Calculated properties

| Compound | Symmetry | System | Functional | Remark | Result |
|---|---|---|---|---|---|
| gas-phase dissociative ionization e⁻ + BH3(NCMe) → BH2(NCMe) + H⁺ + 2 e⁻ | - | NCMe: acetonitrile | CCSD(T)//ωB97X-D3(BJ) | not checked against measurements | thermodynamic threshold energy at 0 K 16.87 eV |
| amorphous In-Ga-Zn-O (In:Ga:Zn = 2:1:1) | - | In atom (bonded to 6 O; 2.66 Å from the defect) at interstitial H (charge +1; as a hydroxyl; nearest metals Ga at 2.5 Å, In at 2.7 Å, In at 3.0 Å, In at 3.3 Å and Zn at 3.5 Å) | LAK on r2SCAN geometries | such values missed their lab check, which had only other elements; a learned potential made the glass | ¹¹⁵In nuclear quadrupole coupling constant (C_Q) 199 MHz |
| Nb3Si | I-4 | r2SCAN structure | r2SCAN + Boltzmann transport with a constant mean free path | this method missed its lab check; a component's sign depends on the scattering that is assumed; the bands' parts of the mean Hall coefficient nearly cancel, so unequal scattering could change even its sign | ordinary R<sub>H</sub> (B ∥ a, B → 0, 295 K) 1.17 ×10⁻¹⁰ m³/C; normal Hall coefficient at 295 K in a weak magnetic field parallel to c (negative for n-type conduction) -1.93 ×10⁻¹⁰ m³/C; ordinary Hall effect (OHE) coefficient averaged over orientations at 295 K (weak field, negative for electrons) 0.137 ×10⁻¹⁰ m³/C |
| vapor-phase LaCl<sub>2</sub>(NCO) splitting into neutral LaCl<sub>2</sub> and NCO fragments | - | - | ωB97M-V//ωB97X-D3(BJ) | not checked against measurements | bond strength (BDE, 0 K) 5.30 eV |
| the reaction CCCC* → 2 C2* on Si-terminated CoSi2(111) | - | - | harmonic transition-state theory on rev-vdW-DF2 | this method missed its lab check on barriers; the surface itself rearranges | log10(k<sub>1</sub>/s⁻¹), forward step, T = 200 °C 6.4; log10(k<sub>1</sub>/s⁻¹), forward step, T = 300 °C 7.7; log10(k<sub>1</sub>/s⁻¹), forward step, T = 400 °C 8.6; log10 of the reverse rate constant in s⁻¹ at 300 °C, per site at unit coverages 9.5 |
| zinc-blende GaAs | F-43m | P on Ga's site, charge +1, 1 unpaired electron, no free-carrier scattering, 1e20 defects/cm³ | r2SCAN + T-matrix and Boltzmann transport | this method missed its lab check on dopants that give free carriers; leaves out scattering by the defect's spin or reorientation | lattice thermal conductivity at room temperature with defect scattering from the mass difference only 38.0 W/mK |
| amorphous Ga2O3 | - | Ga atom (bonded to 4 O; 2.63 Å from the defect) at an O vacancy holding two H (charge +2; as one H on metal and a hydroxyl; the missing O was bonded to 3 Ga; nearest metals Ga at 1.8 Å, Ga at 1.9 Å, Ga at 2.2 Å, Ga at 2.8 Å and Ga at 2.9 Å) | HSE06 on r2SCAN geometries | such values missed their lab check; a learned potential made the glass | ⁷¹Ga quadrupolar coupling constant C_Q 28.8 MHz |
| a shorted capacitor of polar (Pca21) Hf0.5Zr0.5O2 (001) between W(110) electrodes | - | 8 cation planes thick, ordered alloy, bcc W strained to fit the film, abrupt single-domain model, polarization counted from cubic fluorite, with 1 O added for each outermost cation at its top interface, polarized away from the top interface, planes counted from the interface that the polarization points away from | r2SCAN+rVV10 | not checked against measurements | cation–anion polar displacement along the film normal in cation plane 7 0.30 Å |
| atomic hydrogen adsorbed on ruthenium (0001) with CO preadsorbed at 7.9 per nm² | - | 1.02 nm² cell | rev-vdW-DF2 | - | net QTAIM charge on the adsorbate -0.24 e; work function shift upon adsorption 0.12 eV; top harmonic vibrational frequency of the adsorbed species 1143 cm-1 |
| an interstitial H2 molecule in amorphous In-Ga-Zn oxide (In:Ga:Zn = 2:2:1) | - | - | HSE06 | a learned potential made the glass; not checked against measurements | σ of the lowest single-hop migration energy E<sub>m</sub> of H<sub>2</sub> over void-adjacent sites (q = 0) 0.26 eV; standard deviation over void-adjacent sites of the lowest single-step barrier for H<sub>2</sub> dissociation into a metal-bound H and a hydroxyl in charge state 0 0.30 eV |
| Pd | Fm-3m | S trapped at a vacancy, S next to 8 Pd | PBEsol on rescaled r2SCAN geometries | not checked against measurements; run without spin, though r2SCAN would give the crystal moments | binding energy of interstitial sulfur to the vacancy excluding ZPE (positive for attraction) 1.73 eV; trapping energy of interstitial sulfur at the vacancy (positive if trapping is favourable, including r2SCAN zero-point energy) 1.78 eV |
| Al<sub>7</sub>BN<sub>8</sub> | Cm | B-site As, an ordered alloy | DD-RSH-CAM | - | transition level ε(+2/0) measured from the VBM 3.25 eV; transition level ε(+2/0) measured down from the CBM 2.66 eV; transition level ε(0/-2) measured from the VBM 4.43 eV; transition level ε(0/-2) measured down from the CBM 1.48 eV |
| the reaction HfI3* → HfI2* + I* on Si-terminated HfSi(210) (axes b < c < a) | - | - | r2SCAN+rVV10//rev-vdW-DF2 | this method puts whole depositions too far uphill | reaction energy E<sub>rxn</sub>, non-interacting separate adsorbates 0.65 eV |
| gas-phase EI fragmentation pathway AlH(NH<sub>3</sub>) + e⁻ → Al(NH<sub>3</sub>) + H⁺ + 2e⁻ | - | - | PBE0-D3(BJ)//ωB97X-D3(BJ) | not checked against measurements; a structure keeps a stray imaginary mode | thermodynamic threshold energy at 0 K 16.53 eV |
| ruthenium aluminide (RuAl) | Pm-3m | unsupported (110) film with a thickness of 2.95 nm, made, 14 atomic layers | RPBE on rescaled r2SCAN geometries | functionals differ widely on its moments | density of states at the Fermi level 0.875 states/(eV atom) |
| La<sub>3</sub>TiBi<sub>5</sub> | P6<sub>3</sub>/mcm | r2SCAN structure | r2SCAN + SOC | without dispersion, so weakly bound layers or chains may lie too far apart | ⟨v<sub>F</sub>⟩ 5.32 ×10⁵ m/s |
| initially bare bixbyite Y2O3(111), after adsorbing 3.1 HCl per nm² | - | 1.94 nm² cell | r2SCAN+rVV10 | a rebuilt layer, which a real surface needn't reach | vacuum level offset between the modified and unmodified surfaces (modified minus unmodified), referenced to the bulk-like region of the slab 0.21 eV |
| W(110) (clean surface) | - | reacted tricarbonyl(2,3-dimethylbutadiene)ruthenium (split into C8H10O2Ru (on W) and CO (on W)), coverage 0.88 per nm² | r2SCAN on r2SCAN+rVV10 geometries | other products may be lower | WF after adsorption 4.29 eV |
| low-density a-InGaZnO<sub>4</sub> (ρ = 4.75 g/cm³) | - | Zn atom (bonded to 4 O at 1.89 to 2.15 Å), defect-free, quenched sample 1 | r²SCAN | such values missed their lab check; a learned potential made the glass | QCC C_Q for Zn-67 29.3 MHz; EFG asymmetry parameter η 0.89 |
| breakup of the free negative ion TaF<sub>2</sub>⁻ into TaF and F⁻ fragments | - | - | ωB97M-V//ωB97X-D3(BJ) | not checked against measurements; a ground state's spin is unsure | D(0 K) 4.56 eV |
| CHF3 adsorbed on β-Si3N4(0001) with 6.0 NH2 and 6.0 NH per nm² | - | coverage 0.67 per nm², intact | r2SCAN+rVV10 | not checked against measurements | E<sub>ads</sub> (negative for stable adsorption) -0.48 eV |
| amorphous Ga-Zn oxide (Ga:Zn = 1:2) | - | O atom (neighbours Ga at 1.88 Å (which has 4 O), Ga at 1.93 Å (5 O), Zn at 1.97 Å (3 O); 3.16 Å from the defect) at an O vacancy (charge +1; the missing O was bonded to 4 Zn; nearest metals Zn at 1.7 Å, Zn at 1.7 Å, Zn at 2.2 Å, Zn at 3.2 Å and Zn at 3.3 Å) | LAK on r2SCAN geometries | not checked against measurements; a learned potential made the glass; the structure isn't a minimum in HSE06; this form is never the stable one in HSE06 | ¹⁷O isotropic hyperfine coupling constant -43.3 MHz; principal value of A(¹⁷O) with the smallest magnitude -36.3 MHz; ¹⁷O hyperfine tensor eigenvalue of second-largest magnitude -36.3 MHz; oxygen-17 principal hyperfine parameter A of largest magnitude -57.3 MHz |
| Nb<sub>4</sub>CoSi | P4/mcc | r2SCAN structure | PBEsol + Boltzmann transport with a constant mean free path | the same calculation in r2SCAN missed its lab check | 295 K Hall concentration (unsigned, from the mean Hall coefficient) 4.36 ×10²² cm⁻³; carrier Hall mobility normalised to a mean free path of 1 nm at 295 K 0.915 cm2/V·s |
| gaseous WOF | - | name: fluorooxotungsten | ωB97M-V//ωB97X-D3(BJ) | - | change in cation energy upon geometry optimization from the neutral structure -0.64 eV |
| pre-reaction complex of the gas-phase ligand exchange InCl<sub>3</sub> + AlH(CH<sub>3</sub>)<sub>2</sub> → InHCl<sub>2</sub> + Al(CH<sub>3</sub>)<sub>2</sub>Cl | - | singlet | r2SCAN-D4//ωB97X-D3(BJ) | not checked against measurements | ΔH_298 with respect to the isolated reactants -108.0 kJ/mol |
| wurtzite Al0.75Sc0.25N with Ca on 8.33% of the cation sites and Hf on 8.33% of the cation sites | - | stress-free, one quasi-random Al28Sc12Hf4Ca4N48 cell | r2SCAN+rVV10 | - | mean q<sub>B</sub>(Al) 2.49 e; mean q<sub>B</sub>(Hf) 2.32 e; mean q<sub>B</sub>(Sc) 1.89 e; mean q<sub>B</sub>(Ca) 1.43 e; mean q<sub>B</sub>(N) -2.24 e |
| formation of AlH* and hfac* from AlH(hfac)* on the Ir(111) substrate | - | hfac: hexafluoroacetylacetonate | RPBE//rev-vdW-DF2 | this method puts whole depositions too far uphill; a bond is so stretched that an adsorbate may be little more than its pieces | reaction energy E<sub>rxn</sub>, non-interacting separate adsorbates 1.56 eV |
| an adlayer of NH on Si-terminated TiSi(210) (axes b < c < a) | - | 0.97 nm² cell | RPBE//rev-vdW-DF2 | not checked against measurements | mean energy of formation per adsorbate from NH<sub>3</sub>(g) and H<sub>2</sub>(g) at 1.0 per nm² -0.41 eV; mean energy of formation per adsorbate from NH<sub>3</sub>(g) and H<sub>2</sub>(g) at 4.1 per nm² -0.33 eV; mean energy of formation per adsorbate from NH<sub>3</sub>(g) and H<sub>2</sub>(g) at 6.2 per nm² -0.20 eV; mean energy of formation per adsorbate from NH<sub>3</sub>(g) and H<sub>2</sub>(g) at 8.2 per nm² -0.17 eV; mean energy of formation per adsorbate from NH<sub>3</sub>(g) and H<sub>2</sub>(g) at 9.2 per nm² -0.08 eV; mean energy of formation per adsorbate from NH<sub>3</sub>(g) and H<sub>2</sub>(g) at 10.3 per nm² 0.00 eV |
| the gas-phase ion-pair formation e⁻ + SiMe2 → SiMe⁺ + CH3⁻ + e⁻ | - | - | CCSD(T)//ωB97X-D3(BJ) | not checked against measurements | thermodynamic threshold energy at 0 K 10.09 eV |
| one Bi atom on free-standing monolayer 1H-WSe2 with O in place of one Se of the upper face | - | - | rev-vdW-DF2 on r2SCAN+rVV10 geometries | the same calculation in r2SCAN+rVV10 missed its lab check | adsorption energy at the most stable site, relative to the isolated atom (positive = bound) 0.47 eV; ΔE<sub>TS</sub> for atom permeation, referenced to the gas-phase atom 5.42 eV; energy at the most stable site relative to an adatom on the pristine sheet -0.14 eV; energy difference between the penetration transition state and an adatom on the pristine sheet, positive if the transition state is higher 5.75 eV |
| initially bare Ni(111), after adsorbing 1.6 H per nm² | - | removal of one surface atom as Ni(g), 0.62 nm² cell | r2SCAN+rVV10 | not checked against measurements; an upper bound; its electronic state is in doubt | removal energy at the easiest site found, with any ligands taken from the surface 6.16 eV |
| non-crystalline In-Ga oxide of metal composition In:Ga = 3:1 | - | O atom (bonded to 4 In at 2.12 to 2.39 Å), defect-free, quenched sample 2 | LAK on r2SCAN geometries | such values missed their lab check; a learned potential made the glass | ¹⁷O quadrupolar coupling constant C_Q 2.96 MHz |